Calculated properties

At the r2SCAN level, tetragonal Mg3Pt4Au2Ga2Bi (No. 139) shows a volumetric mass density of 12.89 g/cm³, a signed distance to the hull of all other phases (positive above) of 62 meV atom⁻¹, a cohesive energy E_c of 4.16 eV per atom and a N(E_F) of 0.27 per eV per atom.